Simulation summary

crystal & theory & remark & E$_{bind}$(sol–vac) [eV] & solute–vacancy exchange migration energy E$_{m}$ [eV] \\
\hline
Sb impurity in Cu at 350 °C and +0.4 GPa & PBEsol & positive pressure is hydrostatic tension & 0.468 & 0.454 \\